DFT results

compound; symmetry; case; functional; result; measured
stannite-type Cu2ZnGeTe4; -; uniaxial strain ε = -1.5% along [100]; DFT-HSE06; "theoretical smallest direct gap 0.556 eV; energy relative to the unstrained cell 0.938 meV/atom; uniaxial stress, positive in tension -0.678 GPa"; -
zinc-blende Si0.5Ge0.5; No. 216; (110) biaxial strain, ε = +1%; TASK; theoretical smallest direct gap 2.484 eV; -
Sb2SnSe5; No. 1; -2.4% (001) biaxial strain, out-of-plane dimension fixed; HISS; theoretical smallest direct gap 2.513 eV; -
BeS; No. 136; +1% strain along [001], no Poisson relaxation; DFT (LDA); theoretical smallest direct gap 3.668 eV; -
GeSi2N4; No. 227; -; DD-r²SCANH; theoretical smallest direct gap 5.203 eV; -
rock-salt CaO; Fm-3m; +4.5% shear strain between [110] and [001]; DFT-PBEsol; theoretical smallest direct gap 3.833 eV; unstrained CaO (NaCl type, Fm-3m): smallest direct gap = 6.88 eV (single crystal, 2 K, direct gap at X point)
Cd2Br3Cl3; C2; at 1.5 GPa; optB88-vdW; theoretical smallest direct gap 2.003 eV; -
NaGeSb; No. 186; -; r²SCAN+SOC; theoretical smallest direct gap 0.644 eV; -